At the vdW-DF2 level, atomic O adsorbed on bare CoSi2(111), ending in a Si-Co-Si trilayer (at an adsorbate coverage of 0.91 per square nanometre) (remark: a bond of the surface opens) shows a shortest bond from adsorbate O to surface Si of 1.73 Å. At the rev-vdW-DF2 level, HCHO adsorbed on bare NiSi(010), in the setting Pnma, whose b is the shortest axis (coverage 0.89 per nm², intact) (remark: the thin slab distorts; the surface is metastable, as it has a lower form) shows a shortest bond from adsorbate O to surface Si of 1.68 Å. At the rev-vdW-DF2 level, CH3OH adsorbed on the Si-terminated (10-11) surface of hexagonal MoSi2 shows a shortest O–Si bond length between adsorbate and surface of 2.01 Å, a longest C-H bond length in the adsorbate of 1.10 Å, an intramolecular C–O bond length of the adsorbed species of 1.46 Å and an intramolecular O–H bond length of the adsorbed species of 0.99 Å. According to rev-vdW-DF2, adsorbed SiI2OC(CH3)(CHC(CH3)(O)) on NiSi2(111) with Si termination has a shortest O–Si bond length between adsorbate and surface of 1.69 Å, a shortest C–Si bond length between adsorbate and surface of 2.00 Å, a nearest-neighbour distance from adsorbate Si to surface Si of 2.36 Å, a longest intra-adsorbate C-C bond length of 1.53 Å, a longest C-O bond length in the adsorbate of 1.46 Å and an intramolecular O–Si bond length of the adsorbed species of 1.65 Å.